Calculated properties

* bare (0001) β-Si3N4, surface N atom (bonded to 2 Si, and to Hf of the adsorbate; 0.3 Å below the adsorbate-free surface's top heavy atom; one of 3 alike) beside intact adsorbed HfCl4, θ = 0.67 nm⁻²: PBEsol ΔSCF on r2SCAN+rVV10 geometries (remark: its lab check passed, but had no case like this; the surface is metastable, as it has a lower form; partly dissociated, with a bond stretched by over 18%) N 1s binding energy (referenced to the vacuum level of the adsorbate-free surface, calibrated to one measured line) 402.54 eV, XPS chemical shift of N 1s from the substrate component -0.27 eV
* amorphous SiO2 after drying, with 1.4 free OH/nm² and exposed, strained Si centers, N atom (in C6H16NSi; bonded to 2 C and Si) of reacted SiH3(NiPr2) (split into C6H16NSi (on O) and H (on Si)), θ = 0.69 nm⁻²: r2SCAN ΔSCF on r2SCAN+rVV10 geometries (remark: its lab check passed, but had no case like this; one small patch, and a learned potential made the glass; the surface is metastable, as it has a lower form; other products may be lower) N 1s binding energy (referenced to the vacuum level of the adsorbate-free surface, calibrated to one measured line) 403.53 eV